- paraguanajuatite (bismuth(III) selenide), Na interstitial (Na<sub>i</sub>): r2SCAN+rVV10 net atomic charge of Na from Bader analysis, defect charge state +1 0.83 e